Calculated properties

Formula & Symmetry & System & Method & Ionization energy [eV] \\
\hline
(010) monoclinic Be2MgTe3 surface & No. 9 & 6.3 Å thick & mBEEF & 5.74 \\